Calculated properties

formula & space group & theory & result \\
\hline
C$_{4}$H$_{14}$B$_{5}$NO$_{11}$ & P-1, no. 2 & r2SCAN+rVV10 shifted to the HSE06 gap & n(589 nm) at 38° from the a axis 1.50; refractive index (589 nm, 42° from c) 1.52; refractive index at 589 nm in a direction 56° from the b axis 1.55 \\
Y$_{3}$MgZn & Cmcm, no. 63 & r²SCAN & enthalpy of formation -0.15 eV atom⁻¹ \\
SrAgZnSn2 & I-4m2 & r²SCAN & strontium 4d density of states at the Fermi energy per eV per strontium atom 0.22; silver 4d density of states at the Fermi energy per eV per silver atom 0.052; zinc 3d density of states at the Fermi energy per eV per zinc atom 0.007; tin 5s density of states at the Fermi energy per eV per tin atom 0.025; tin 5p density of states at the Fermi energy per eV per tin atom 0.32 \\
Ca$_{2}$Ag$_{3}$Al & P6$_{3}$/mmc, no. 194 & r²SCAN & bulk modulus K 63 GPa \\